Simulation summary

According to rVV10, ordered W0.5Mo0.5O3 (No. 6) has a Voigt–Reuss–Hill shear modulus of 48.60 GPa and a Young's modulus (Voigt–Reuss–Hill average) of 116.7 GPa.